Calculated properties

At the HSE06 level, a N antisite on the Si site in beta-Si<sub>3</sub>N<sub>4</sub> (charge +2, spin 1/2, about Cs symmetry, nucleus: N with 3 N at 1.33 to 1.35 Å, part of the defect, 2.58 Å from the atom with the most spin) shows a principal ¹⁴N hyperfine value (smallest in size) of 0.26 MHz, a principal ¹⁴N hyperfine value (middle in size) of -0.30 MHz, a principal ¹⁴N hyperfine value (largest in size) of -0.42 MHz and a core-polarization part of the isotropic ¹⁴N hyperfine coupling of -0.01 MHz. At the HSE06 level, a N antisite on the Ga site in wurtzite GaN (charge +3, spin 1/2, about Cs symmetry, nucleus: N with 4 Ga at 1.93 to 1.96 Å, 2.98 Å from the atom with the most spin, mean of 2 alike) shows a principal ¹⁴N hyperfine value (smallest in size) of 1.85 MHz, a principal ¹⁴N hyperfine value (middle in size) of 1.86 MHz, a principal ¹⁴N hyperfine value (largest in size) of 8.96 MHz and a core-polarization part of the isotropic ¹⁴N hyperfine coupling of -2.26 MHz.